First-principles data

Q: What does r2SCAN+rVV10 give for 4H-SiC(000-1):H (one H per top C atom) following adsorption of 6.1 HF per square nanometre (0.98 nm² surface cell) (remark: a rebuilt layer, which a real surface needn't reach; from a provisional projection; on the hexagonally stacked one of this polytype's two terraces)?
A: The mean H-C ICOHP (added H bonded to 1 C) is -9.11 eV and the mean H-C bond order ICOBI (added H bonded to 1 C) is 0.91.